{"compound": "gas-phase ligand exchange Rh(hfac)(CO)2 + SiH3N(CH3)2 → Rh(N(CH3)2)(CO)2 + SiH3OC(CF3)(CHC(CF3)(O))", "system": "hfac: hexafluoroacetylacetonate", "method": "ωB97X-D3(BJ)", "first reactant's reacting Rh–O bond length [Å]": 2.05, "BO_Mayer(Rh–O) of the reacting bond in reactant 1": 0.74, "Hirshfeld charge q_Rh in reactant 1 [e]": 0.25, "second reactant's reacting Si–N bond length [Å]": 1.72, "MBO of the reacting Si–N bond in reactant 2": 1.11, "Hirshfeld charge on Si in the second reactant [e]": 0.34}
{"compound": "Li-doped CdTe (F-43m, 9.0×10²⁰ cm⁻³, 6.25% of Cd sites substituted)", "system": "ordered neutral dopants, r2SCAN+rVV10 lattice parameters of the pristine host, spin-orbit coupling neglected", "method": "DFT (r2SCAN)", "remark": "not checked against measurements", "band velocity at the Fermi surface normalized to the undoped band's (corrected for the dopant array's band folding)": 0.95, "unfolded-band spectral weight at kF [%]": 96, "Li-projected weight of the band at EF [%]": 0.5, "projection of the pristine host band onto the atom the dopant replaces, at the Fermi surface [%]": 1.0}
{"compound": "otherwise Cl-terminated Ge(001)-2×1", "system": "band of the symmetric Si-H stretch of SiH3 bonded to Ge (one mode per cell) at the reacting site after the step SiH4(g) → SiH3* + H* (at the two atoms of one dimer (bare Ge and bare Ge)), 2.6 nm² surface cell", "method": "DFT-PBEsol", "remark": "not checked against measurements; the product may have lower forms", "out-of-plane IR intensity per cell [km/mol]": 7.7}
{"compound": "zinc-blende GaAs", "space_group": "F-43m", "system": "Ta on Ga's site, net spin 1 μB at charge +1 and 2 μB at charge 0", "method": "DFT (r2SCAN)", "remark": "such barriers missed their lab check, and real ones can be far lower", "classical electron capture barrier at charge +1 from the configuration coordinate diagram [eV]": 0.76, "Marcus electron-capture barrier, q = +1 [eV]": 0.76, "Marcus hole-capture barrier, q = 0 [eV]": 0.24}
{"compound": "amorphous phase of In-Ga-Zn-O with 1:4:1 cation stoichiometry", "system": "O atom (neighbours Ga at 1.85 Å (which has 4 O), Ga at 1.98 Å (5 O), In at 2.20 Å (6 O), Zn at 2.24 Å (5 O)), defect-free, melt-quenched sample 3, broadened by 1 eV, energy scale aligned to the experimental peak of ZnO", "method": "r2SCAN with a full core hole", "remark": "such values missed their lab check; a learned potential made the glass", "oxygen K-edge photoabsorption onset (defined by σ reaching 0.25 Mb) [eV]": 532.93, "spectral centroid Ec of the oxygen K-edge absorption in the range 528 to 548 eV [eV]": 538.47, "O K-edge XANES peak energy (peak 1 of 2) [eV]": 535.1, "E_peak (O K-edge XAS, 2nd of 2 peaks) [eV]": 546.6}
{"compound": "4H-SiC", "space_group": "P63mc", "system": "Sc on Si's site next to a vacancy of C, 4H polytype, charge -2, spin 1/2, on the hexagonal site of C and the quasi-cubic site of Si, about Cs symmetry, nucleus: Si with 4 C at 1.85 to 1.89 Å, 5.25 Å from the atom with the most spin, mean of 2 alike", "method": "PBEsol on HSE06 geometries", "remark": "the isotropic part lacks core polarization", "isotropic ²⁹Si hyperfine parameter A_iso [MHz]": -10.5, "anisotropic ²⁹Si hyperfine constant b (A∥ = a + 2b) [MHz]": -1.09}
{"compound": "tantalum metal", "space_group": "Im-3m", "system": "vacancy-trapped sulfur, sulfur uptake from H2S with H2 evolution, at a site bordered by 5 Ta, counting the cost of creating the vacancy", "method": "r2SCAN+rVV10 on rescaled r2SCAN geometries", "remark": "not checked against measurements", "dissolution energy neglecting zero-point vibrations [eV]": 0.12, "ZPE-corrected solution energy (ZPE from r2SCAN) [eV]": 0.03}
{"compound": "bcc W Σ3 (112)[1-10] symmetric tilt grain boundary containing Zn solute", "system": "solute concentration at the boundary of 1 atom/0.74 nm²", "method": "DFT-PBEsol", "remark": "only its sign in r2SCAN was checked against measurements", "change in Griffith work of interfacial separation per solute atom (Rice-Wang, negative if embrittling), solute kept at the site where cleavage finds it [eV]": -1.34}
{"compound": "B diffusion along the coincidence interface of W(110) with N-terminated TiN(111)", "system": "matched at 14:13 surface cells, rotated by 0.8°, TiN strained by 0.8% and -2.2%", "method": "RPBE", "remark": "the same calculation in r2SCAN missed its lab check; an idealized interface", "energy change on segregation from the lowest-energy site in bulk W (negative if energetically favourable) [eV]": -1.84}
{"compound": "a free-standing (111) film of 5 cation layers cut from cubic (Fm-3m) ZrO2", "system": "with 2 H2O taken up on each face per 45 Å² cell", "method": "r2SCAN on r2SCAN+rVV10 geometries", "remark": "not checked against measurements; the film left that phase as it relaxed, and what it became depends on the search", "slab energy in excess of the bulk crystal and free H2O at 0 K, divided by the total area of both surfaces [J m-2]": -0.086, "ΔE vs. bulk m-phase (P21/c) and free H2O at 0 K [meV per cation]": 143.7}
{"compound": "SiH3 adsorbed on Mo(110) precovered with 2.3 acac per nm²", "system": "1.75 nm² cell, acac: acetylacetonate", "method": "r2SCAN+rVV10//rev-vdW-DF2", "remark": "the same calculation in rev-vdW-DF2 missed its lab check on clean surfaces; the layer has a lower arrangement that the search missed", "formation energy ΔEf with respect to gaseous SiH4 and H2 [eV]": -2.22}
{"compound": "α-cristobalite SiO2(101) with 4.9 single silanols per nm²", "system": "band of the Si-O stretch of OH bonded to Si (mixed with the bend of OH bonded to Si; motion of the slab's own bonds; 5 modes per cell) at the reacting site before the step O-SiMe3* + MoO2Cl2 → O-MoO2Cl* + SiMe3Cl (earlier: SiMe3(NMe2) binds at O-H and loses NMe2 as HNMe2), 1.6 nm² cell", "method": "DFT-PBEsol", "remark": "not checked against measurements; rough, from few k-points", "in-plane IR intensity per cell (x + y) [km/mol]": 490}
{"compound": "amorphous As2Se3", "system": "reaction As-As + HCl → As-Cl + H-As of one molecule with one As-As bond, at one 2.48 Å bond picked as typical, with the attacked As bonded to 2 Se and 1 As, and the leaving As to 2 Se and 1 As at angles of 97° and 102° to the bond", "method": "r2SCAN+rVV10", "remark": "not checked against measurements; a learned potential made the glass", "initial-state energy (molecule next to the bond) referenced to the free gas and the bare glass [eV]": -0.20}
{"compound": "reaction [Sn(C6H6O7)(H2O)2](aq) ⇌ [Sn(C6H5O7)(H2O)]⁻(aq) + H2O + H⁺(aq)", "system": "ligand, in any protonation state: citrate", "method": "PBE0-D3(BJ)/SMD//B3LYP-D4 with 12 explicit outer waters", "remark": "the same calculation in ωB97M-V/SMD missed its lab check; the method's mean absolute error on like measurements is 2.2 log units", "acidity constant pK_a at 25 °C": 1.4}
{"compound": "first intermediate in the cleavage of the Al–P bond of the AlP cluster model Al(OH)2(H2O)-PH2 by H3PO4 in aqueous solution", "system": "3 further explicit waters, etchant at 1 mol/L, a path on which the metal first binds the new group; at this point: with the bond whole and a new group other than water on the metal", "method": "B3LYP-D4/C-PCM", "distance between the central Al and the leaving P [Å]": 2.369}
{"compound": "La atom occupying an Ru site in amorphous Ru72B28", "system": "average over sites", "method": "RPBE on r2SCAN geometries", "remark": "not checked against measurements; a learned potential made the glass", "substitutional energy with respect to bulk lanthanum and bulk ruthenium [eV]": 1.10}
{"compound": "amorphous Ga-Zn oxide (Ga:Zn = 5:1)", "system": "Ga atom (neighbours O at 1.82, 1.82, 1.82 and 1.95 Å; nearest metal Ga at 3.00 Å; 2.41 Å from the defect) at interstitial H (charge +1; as a hydroxyl; nearest metals Ga at 2.4 Å, Ga at 2.4 Å, Ga at 2.4 Å, Ga at 2.5 Å and Ga at 2.9 Å)", "method": "HSE06 on r2SCAN geometries", "remark": "such values missed their lab check; a learned potential made the glass", "⁷¹Ga NMR quadrupolar coupling parameter C_Q [MHz]": 29.1, "electric-field-gradient (EFG) asymmetry η": 0.61}
{"compound": "the gas-phase oxidative addition Ir(acac)(cod) + SiH2Cl2 → Ir(SiH2Cl)(acac)(cod)Cl", "system": "acac: acetylacetonate, cod: 1,5-cyclooctadiene", "method": "ωB97M-V//ωB97X-D3(BJ)", "remark": "this method missed its lab check on activation energies", "enthalpy of activation at 298 K (singlet pathway, from separated reactants) [kJ mol⁻¹]": 34.7}
{"compound": "decomposition of Si2H6* to SiH3SiH2* + H* on Ru/Si-terminated RuSi(110) in the CsCl structure type, preloaded with 7.2 Cl/nm²", "system": "supercell area of 0.97 nm²", "method": "harmonic transition-state theory on rev-vdW-DF2", "remark": "this method missed its lab check on clean surfaces' barriers; the surface itself rearranges; the layer rearranges into a higher form than its reference, and a lower one may exist", "lg(k_fwd/s⁻¹) at 200 °C": 3.7, "lg(k_fwd/s⁻¹) at 300 °C": 5.4, "lg(k_fwd/s⁻¹) at 400 °C": 6.5}
{"compound": "IGZO", "space_group": "P2/m", "system": "nitrogen–nitrogen defect pair (N(O)–N(O)), Ga and Zn ordered in rows, charge -1, spin 1/2, on the O site with 2 Ga and 2 Zn at a mean 2.03 Å and the O site with 2 Ga and 2 Zn at a mean 2.03 Å, about C1 symmetry, nucleus: N with 2 Ga at 1.86 to 1.87 Å and 2 Zn at 1.94 to 2.07 Å, part of the defect, 3.32 Å from the atom with the most spin", "method": "DD-PBE0 on HSE06 geometries", "isotropic ¹⁴N hfcc [MHz]": -0.38, "axial part b of the ¹⁴N hyperfine interaction (A∥ = a_iso + 2b) [MHz]": 0.27, "¹⁴N nuclear quadrupole coupling constant [MHz]": -1.69, "local spin population from Voronoi analysis [electrons]": 0.003}
{"compound": "CF4 adsorbed on the Rh(100) surface", "method": "optB88-vdW//rev-vdW-DF2", "remark": "the same calculation in rev-vdW-DF2 missed its lab check on binding energies", "harmonic Gibbs free energy of adsorption at 10 Pa and 200 °C [eV]": 0.82, "harmonic Gibbs free energy of adsorption at 10 Pa and 300 °C [eV]": 1.02, "harmonic Gibbs free energy of adsorption at 10 Pa and 400 °C [eV]": 1.22}
{"compound": "pre-reactive complex for gas-phase ligand exchange between NbH2F3 and BH3 to form NbH3F2 and BH2F", "system": "S = 0", "method": "PBE0-D3(BJ)//ωB97X-D3(BJ)", "remark": "not checked against measurements", "relative enthalpy ΔH at 298 K (isolated reactants taken as zero) [kJ mol⁻¹]": -195.3}
{"compound": "rutile (titania)", "system": "iridium-on-titanium substitution (Ir(Ti)), net spin moment: 1 μB for charge 0, 0 μB for charge -1", "method": "HISS", "remark": "depends on the cell's size; the host also self-traps holes; such values missed their lab check", "PL FWHM (0 K, hole capture, initial charge -1) [eV]": 0.54}
{"compound": "interstitial O near the interface of HfO2 on Ge(001)", "system": "1.1 Å into the Ge from interface 1, the upper (001) face of Ge against HfO2, bonded to 2 Ge at charge +2, bonded to 1 Ge + 1 Hf at charge -2", "method": "hybrid DFT (HSE06)", "remark": "one site in one model; its rebonding leaves an atom further out short of a bond; its depth differs with its charge", "total spin magnetization in charge state -1 [Bohr magnetons]": 1, "length of the shortest bond formed by the O atom, with Ge, charge state -1 [Å]": 1.738, "partial charge of the oxygen atom from intrinsic atomic orbitals, charge state -1 [e]": -0.84, "maximum on-site spin moment from Hirshfeld partitioning, on Ge, charge state -1 [Bohr magnetons]": 0.34}